Calculated properties

freestanding (-101)-oriented monoclinic ZrO₂ (P21/c) thin film with a thickness of 8 cation layers, with 3 NH3 taken up on each face per 35 Å² cell
functional: r2SCAN+rVV10
remark: not checked against measurements; some molecules are loosely bound and turn easily; sensitive to the arrangement of H
deviation of the cation interplanar spacing d_1,2 from its bulk value (planes indexed from the higher-vacuum-level surface): -4.3 %
deviation of the cation interplanar spacing d_2,3 from its bulk value (planes indexed from the higher-vacuum-level surface): 2.7 %
deviation of the cation interplanar spacing d_3,4 from its bulk value (planes indexed from the higher-vacuum-level surface): 0.7 %
deviation of the cation interplanar spacing d_4,5 from its bulk value (planes indexed from the higher-vacuum-level surface): 0.3 %
deviation of the cation interplanar spacing d_5,6 from its bulk value (planes indexed from the higher-vacuum-level surface): 0.8 %
deviation of the cation interplanar spacing d_6,7 from its bulk value (planes indexed from the higher-vacuum-level surface): 1.5 %

Sb adatom on free-standing 1H-MoS₂ monolayer with a MoS_3 vacancy cut from the upper face, one Mo removed with three of its S neighbours, where it lands from above, in a periodic sheet of 77 atoms
functional: HSE06+rVV10 on r2SCAN+rVV10 geometries
highest occupied eigenvalue aligned to the electrostatic vacuum potential on the atom's side: -6.01 eV
lowest unoccupied level relative to vacuum on the atom side: -5.05 eV

the gas-phase dissociative electron attachment e⁻ + HfH3Cl → HfH2Cl⁻ + H
functional: PBE0-D3(BJ)//ωB97X-D3(BJ)
remark: not checked against measurements
thermochemical threshold E_th(0 K): 2.46 eV

gas-phase dissociative ionization e⁻ + ZnMe(NC4H8) → ZnMe⁺ + NC4H8 + 2 e⁻, ligand: pyrrolidino
functional: r2SCAN-D4//ωB97X-D3(BJ)
remark: not checked against measurements
thermochemical threshold E_th(0 K): 10.14 eV

*MoF₆ → *MoF₅ + *F on t-MoSi₂(112) (tetragonal phase, Si-terminated)
functional: harmonic transition-state theory on rev-vdW-DF2
remark: this method missed its lab check on barriers; the saddle is mainly another motion than the bond's breaking
log₁₀ of the forward rate constant k_f (s⁻¹) at 200 °C: 9.2
log₁₀ of the forward rate constant k_f (s⁻¹) at 300 °C: 9.8
log₁₀ of the forward rate constant k_f (s⁻¹) at 400 °C: 10.2
300 °C reverse rate constant per site at unit coverages, log10(k/s⁻¹): 0.4
reactive sticking coefficient at 300 °C (log10): 0.0

NH on Ti₅Si₃(0001) with mixed Si/Ti termination, 1.44 nm² cell
functional: rev-vdW-DF2
remark: the program warned about an electronic state
electron work function at a surface coverage of 0.7 nm⁻²: 4.32 eV
electron work function at a surface coverage of 2.8 nm⁻²: 3.69 eV

the gas-phase reaction Ti(MeCp)Br3 → Ti(MeCp)Br2 + Br
functional: ωB97M-V//PBE0-D3(BJ)
remark: unsure, as CCSD(T) disagrees
BDE_298: 256.6 kJ/mol
free energy change ΔG for the reaction at 298 K, 1 bar: 211 kJ/mol
free energy change ΔG for the reaction at 500 K, 1 bar: 181 kJ/mol
free energy change ΔG for the reaction at 700 K, 1 bar: 150 kJ/mol

a free-standing (100) film of 6 cation layers cut from non-polar orthorhombic (Pbcn) Hf0.5Zr0.5O2, indexed on a 4.9 × 5.7 × 5.2 Å cell, Hf and Zr in alternate planes, bare
functional: HSE06 on r2SCAN+rVV10 geometries
remark: not checked against measurements; the k-mesh can miss a band edge
average bulk-based EA of the two surfaces: 2.38 eV

gaseous Mo(C2H5)CpI(CO)(NO)
functional: ωB97X-D3(BJ)
electric dipole moment: 5.01 D

H atom loss from gas-phase ScH₃⁻ to give ScH₂⁻
functional: ωB97M-V//ωB97X-D3(BJ)
remark: not checked against measurements; spin-contaminated
dissociation energy at 0 K: 3.25 eV

Ru(acac)3 adsorbed on Ru(0001) precovered with 3.8 NH per nm², 1.59 nm² cell, acac: acetylacetonate
functional: optB88-vdW//rev-vdW-DF2
remark: the same calculation in rev-vdW-DF2 missed its lab check on clean surfaces
E_ads (negative if bound): -2.24 eV
E_ads − E_ads(clean surface), positive if weaker: 0.83 eV

wurtzite ZnO in P63mc, F on O's site next to a vacancy of Zn, charge 0, spin 1/2, about C1 symmetry, nucleus: Zn with 4 O at 1.94 to 2.00 Å, 2.0 Å from the atom with the most spin, the lower in isotropic coupling's size of 2 such
functional: PBEsol on HSE06 geometries
C_Q(⁶⁷Zn): 12.3 MHz
Voronoi spin population of the atom: 0.012 electrons

α-quartz silicon(IV) oxide in P3₂21, Sn-Mg pair (Sn_Si–Mg_Si), net spin 0 μB at charge 0 and 1 μB at charge -1
functional: HISS
remark: it has rearranged away from the named sites
ΔQ (0/-1): 9.93 amu^½ Å
maximum ionic displacement between the 0 and -1 charge states: 0.96 Å

clean Mo(110) surface, reaction Hf(NMe2)4 → C8H23HfN4* + H* (by C-H scission; Hf(NMe2)4 = tetrakis(dimethylamido)hafnium) at a full inhibitor layer of acetylacetone (enol) (bound by Hacac → C5H7O2* + ½ H2; 3.3 per nm²), less one molecule per cell,, 1.54 nm² cell
functional: rev-vdW-DF2//r2SCAN+rVV10
remark: not checked against measurements; from a constrained structure, not a true saddle
apparent activation energy relative to the separated reactants: 0.22 eV
energy barrier with respect to the adsorbed state: 0.88 eV
transition-state energy difference between the inhibited and uninhibited surfaces (inhibited − uninhibited, each at its best site): 3.04 eV

R-type MoSe₂ homobilayer switching from AbA BcB to AbA CaC stacking by interlayer sliding, under a vertical pressure of 1 GPa, sites lettered from the bottom, anions in capitals
functional: rev-vdW-DF2
remark: not checked against measurements; sensitive to the choice of valence shells
potential energy barrier for sliding one layer over the other: 24.30 meV per unit cell
barrier height per unit area along the sliding path: 2.586 meV/Å²
maximum shear stress along the interlayer sliding path: 687 MPa

gaseous WF3Cl, name: chlorotrifluorotungsten
functional: B2GP-PLYP-D3(BJ)//ωB97X-D3(BJ)
remark: not checked against measurements
vertical electron detachment energy of the anion: 2.70 eV